Computed values

protolytic elimination of CH₃OH from SiH₂(OCH₃)₂ + H₂ to form SiH₃OCH₃ in the gas phase
functional: CCSD(T)//ωB97X-D3(BJ)
reaction enthalpy at 298 K: 106.4 kJ/mol

gas-phase abstraction from VCl₄ by SiCl₃ to form VCl₃ and SiCl₄
functional: ωB97M-V//ωB97X-D3(BJ)
remark: this method missed its lab check on transition metals' reaction enthalpies
reaction enthalpy at 298 K: -196.0 kJ/mol
Gibbs energy of reaction at 100 °C and 1 bar: -192.9 kJ/mol
Gibbs energy of reaction at 200 °C and 1 bar: -191.9 kJ/mol
Gibbs energy of reaction at 300 °C and 1 bar: -191.0 kJ/mol
Gibbs energy of reaction at 400 °C and 1 bar: -190.0 kJ/mol

gas-phase ligand exchange ScCp2Cl + Si2H6 → ScHCp2 + SiH3SiH2Cl
functional: ωB97M-V//ωB97X-D3(BJ)
remark: not checked against measurements
reaction enthalpy at 298 K: 127.3 kJ/mol
Gibbs energy of reaction at 100 °C and 1 bar: 122.3 kJ/mol
Gibbs energy of reaction at 200 °C and 1 bar: 121.0 kJ/mol
Gibbs energy of reaction at 300 °C and 1 bar: 119.6 kJ/mol
Gibbs energy of reaction at 400 °C and 1 bar: 118.1 kJ/mol

protolytic elimination of HF from IrF₆ + CH₃SH to form Ir(CH₃S)F₅ in the gas phase
functional: PW6B95-D3(BJ)//ωB97X-D3(BJ)
remark: the same calculation in ωB97M-V missed its lab check on transition metals' reaction enthalpies; spin-contaminated; a ground state's spin is unsure; strong spin-orbit coupling is left out
reaction enthalpy at 298 K: -121.2 kJ/mol

gas-phase ligand exchange between PtCl₂(CO)₂ and SiF₄ to form PtClF(CO)₂ and SiClF₃
functional: r2SCAN-D4//ωB97X-D3(BJ)
remark: not checked against measurements
reaction enthalpy at 298 K: 111.4 kJ/mol

the gas-phase silylation ScBr3 + SiHCl3 → Sc(SiCl3)Br2 + HBr
functional: r2SCAN-D4//ωB97X-D3(BJ)
remark: not checked against measurements; an atom bridges the metal and another atom in the product
reaction enthalpy at 298 K: 148.8 kJ/mol

protolytic elimination of CH₄ from Ta(CH₃)₂Cl₂F + HF to form Ta(CH₃)Cl₂F₂ in the gas phase
functional: r2SCAN-D4//ωB97X-D3(BJ)
remark: the same calculation in ωB97M-V missed its lab check on transition metals' reaction enthalpies
reaction enthalpy at 298 K: -187.7 kJ/mol

the gas-phase ligand exchange VCl4 + AlI3 → VCl3I + AlClI2
functional: CCSD(T)//ωB97X-D3(BJ)
remark: not checked against measurements
reaction enthalpy at 298 K: -13.5 kJ/mol

protolytic elimination of HBr from Sc(NH₂)Br₂ + NH₃ to form Sc(NH₂)₂Br in the gas phase
functional: CCSD(T)//ωB97X-D3(BJ)
remark: the same calculation in ωB97M-V missed its lab check on transition metals' reaction enthalpies
reaction enthalpy at 298 K: 108.3 kJ/mol

gas-phase silylation TaH3Cp2 + SiH4 → TaH2(SiH3)Cp2 + H2
functional: r2SCAN-D4//ωB97X-D3(BJ)
remark: not checked against measurements
reaction enthalpy at 298 K: -26.6 kJ/mol

gas-phase silyl group transfer between GeH₄ and Si₂Cl₆ producing GeH₃SiCl₃ and SiHCl₃
functional: PW6B95-D3(BJ)//ωB97X-D3(BJ)
remark: not checked against measurements
reaction enthalpy at 298 K: -16.0 kJ/mol

gas-phase silylation MoH2Cp2 + SiHCl3 → MoH(SiCl3)Cp2 + H2
functional: r2SCAN-D4//ωB97X-D3(BJ)
remark: not checked against measurements
reaction enthalpy at 298 K: -64.8 kJ/mol

the gas-phase ligand exchange Ni(Me-amd)2 + SiH2Cl2 → Ni(Me-amd)Cl + SiH2ClN(C(CH3)(NCH3))(CH3), Me-amd: N,N'-dimethylacetamidinate
functional: r2SCAN-D4//ωB97X-D3(BJ)
remark: not checked against measurements
reaction enthalpy at 298 K: 0.5 kJ/mol

gas-phase protolysis Ir(cod)Cp + HI → Ir(cod)I + CpH, cod: 1,5-cyclooctadiene
functional: r2SCAN-D4//ωB97X-D3(BJ)
remark: the same calculation in ωB97M-V missed its lab check on transition metals' reaction enthalpies
reaction enthalpy at 298 K: 65.9 kJ/mol

protonolysis reaction WCl₆ + CH₃C(O)OH → W(CH₃C(O)O)Cl₅ + HCl in the gas phase
functional: PBE0-D3(BJ)//ωB97X-D3(BJ)
remark: the same calculation in ωB97M-V missed its lab check on transition metals' reaction enthalpies
reaction enthalpy at 298 K: 8.6 kJ/mol

the gas-phase ligand exchange Nb(N(CH3)2)5 + AlH(CH3)2 → NbH(N(CH3)2)4 + Al(N(CH3)2)(CH3)2
functional: PBE0-D3(BJ)//ωB97X-D3(BJ)
remark: not checked against measurements
reaction enthalpy at 298 K: -39.3 kJ/mol

protolytic elimination of HCl from GeCl₃OCH₃ + CH₃OH to form GeCl₂(OCH₃)₂ in the gas phase
functional: CCSD(T)//ωB97X-D3(BJ)
reaction enthalpy at 298 K: 13.3 kJ/mol

the gas-phase oxidative addition MoHCp(CO)2 + CH3CH2I → MoH(C2H5)CpI(CO)2
functional: ωB97M-V//ωB97X-D3(BJ)
remark: this method missed its lab check on transition metals' reaction enthalpies
reaction enthalpy at 298 K: -135.0 kJ/mol
Gibbs energy of reaction at 100 °C and 1 bar: -64.2 kJ/mol
Gibbs energy of reaction at 200 °C and 1 bar: -45.1 kJ/mol
Gibbs energy of reaction at 300 °C and 1 bar: -26.2 kJ/mol
Gibbs energy of reaction at 400 °C and 1 bar: -7.4 kJ/mol

protolytic elimination of CH₄ from AlH₂(CH₃) + H₂ to form AlH₃ in the gas phase
functional: PBE0-D3(BJ)//ωB97X-D3(BJ)
reaction enthalpy at 298 K: -13.3 kJ/mol

protolytic elimination of C₂H₆ from ZnH(C₂H₅) + H₂ to form ZnH₂ in the gas phase
functional: ωB97M-V//ωB97X-D3(BJ)
reaction enthalpy at 298 K: -41.7 kJ/mol
Gibbs energy of reaction at 100 °C and 1 bar: -41.7 kJ/mol
Gibbs energy of reaction at 200 °C and 1 bar: -41.2 kJ/mol
Gibbs energy of reaction at 300 °C and 1 bar: -40.3 kJ/mol
Gibbs energy of reaction at 400 °C and 1 bar: -39.2 kJ/mol

gas-phase abstraction Si(CH3)3(N(CH3)2) + O → Si(CH2)(CH3)2(N(CH3)2) + OH
functional: PW6B95-D3(BJ)//ωB97X-D3(BJ)
reaction enthalpy at 298 K: -6.0 kJ/mol

protolytic elimination of HCl from ScCl₃ + HBr to form ScBrCl₂ in the gas phase
functional: PW6B95-D3(BJ)//ωB97X-D3(BJ)
remark: the same calculation in ωB97M-V missed its lab check on transition metals' reaction enthalpies
reaction enthalpy at 298 K: -1.2 kJ/mol

protolytic elimination of CH₃OH from Ta(CH₃O)₂(NH₂)₃ + NH₃ to form Ta(CH₃O)(NH₂)₄ in the gas phase
functional: ωB97M-V//ωB97X-D3(BJ)
remark: this method missed its lab check on transition metals' reaction enthalpies
reaction enthalpy at 298 K: 82.5 kJ/mol
Gibbs energy of reaction at 100 °C and 1 bar: 75.0 kJ/mol
Gibbs energy of reaction at 200 °C and 1 bar: 72.1 kJ/mol
Gibbs energy of reaction at 300 °C and 1 bar: 69.0 kJ/mol
Gibbs energy of reaction at 400 °C and 1 bar: 65.7 kJ/mol

protolytic elimination of HF from TiF₄ + CH₃SH to form Ti(CH₃S)F₃ in the gas phase
functional: CCSD(T)//ωB97X-D3(BJ)
remark: the same calculation in ωB97M-V missed its lab check on transition metals' reaction enthalpies
reaction enthalpy at 298 K: 71.3 kJ/mol

the gas-phase protolysis Ru(CH3O)F4 + CH3OH → Ru(CH3O)2F3 + HF
functional: CCSD(T)//ωB97X-D3(BJ)
remark: the same calculation in ωB97M-V missed its lab check on transition metals' reaction enthalpies; a ground state's spin is unsure
reaction enthalpy at 298 K: -34.9 kJ/mol

protolytic elimination of CH₄ from TaH(CH₃)₂Cl₂ + H₂ to form TaH₂(CH₃)Cl₂ in the gas phase
functional: PW6B95-D3(BJ)//ωB97X-D3(BJ)
remark: the same calculation in ωB97M-V missed its lab check on transition metals' reaction enthalpies
reaction enthalpy at 298 K: -10.0 kJ/mol

protolytic elimination of HF from WF₅I + HI to form WF₄I₂ in the gas phase
functional: PW6B95-D3(BJ)//ωB97X-D3(BJ)
remark: the same calculation in ωB97M-V missed its lab check on transition metals' reaction enthalpies
reaction enthalpy at 298 K: 28.8 kJ/mol

gas-phase reaction Mo(MeCp)(CO)(NO) + Si(NH2)(OSiH3)3 → MoH(NHSi(OSiH3)3)(MeCp)(CO)(NO), second reactant: a molecular model of an amino group on oxide; surface modeled: silicon oxynitride
functional: PBE0-D3(BJ)//ωB97X-D3(BJ)
remark: not checked against measurements; the path may end in a higher isomer of the product
reaction enthalpy at 298 K: -89.5 kJ/mol

the gas-phase insertion AlH(CH3)2 + SiHCl → AlH(SiHClCH3)(CH3)
functional: PBE0-D3(BJ)//ωB97X-D3(BJ)
remark: an atom bridges the metal and another atom in the product
reaction enthalpy at 298 K: -207.6 kJ/mol

gas-phase abstraction Pt(CH3)2(cod) + F → Pt(CH2)(CH3)(cod) + HF, cod: 1,5-cyclooctadiene
functional: ωB97M-V//ωB97X-D3(BJ)
remark: this method missed its lab check on transition metals' reaction enthalpies
reaction enthalpy at 298 K: -155.7 kJ/mol
Gibbs energy of reaction at 100 °C and 1 bar: -164.2 kJ/mol
Gibbs energy of reaction at 200 °C and 1 bar: -166.7 kJ/mol
Gibbs energy of reaction at 300 °C and 1 bar: -169.3 kJ/mol
Gibbs energy of reaction at 400 °C and 1 bar: -172.0 kJ/mol

protolytic elimination of C₂H₆ from Ga(C₂H₅)₃ + PH₃ to form Ga(C₂H₅)₂(PH₂) in the gas phase
functional: r2SCAN-D4//ωB97X-D3(BJ)
reaction enthalpy at 298 K: -74.8 kJ/mol

protolytic elimination of HCl from Nb(OH)Cl₄ + H₂O to form Nb(OH)₂Cl₃ in the gas phase
functional: PW6B95-D3(BJ)//ωB97X-D3(BJ)
remark: the same calculation in ωB97M-V missed its lab check on transition metals' reaction enthalpies
reaction enthalpy at 298 K: -1.5 kJ/mol